Computed values

According to PBE+D3(BJ), tetragonal Ca₂CdSnCl₈ (P4mm, No. 99) (P = 1.5 GPa) has a length of lattice vector a of 4.909 angstrom, a length of lattice vector c of 12.91 angstrom, a mass per unit volume of 3.175 g/cc, a mean nearest-neighbour (NN) spacing of 2.681 angstrom, a minimum first-shell distance around Ca of 2.634 angstrom and a maximum first-shell bond length around calcium of 3.472 angstrom. According to DFT (PBEsol), hexagonal WSiC₂ (P6₃mc, No. 186) has a cell volume per atom of 11.5 Å3/atom.